{"compound": "P impurity in a Σ7 [-111](321) symmetric tilt boundary of BCC W", "system": "1.06 solute atoms per nm²", "method": "r²SCAN", "remark": "this method missed its lab check", "segregation energy at the most stable site, relative to the most stable site in bulk W (negative = bound) [eV]": -2.62}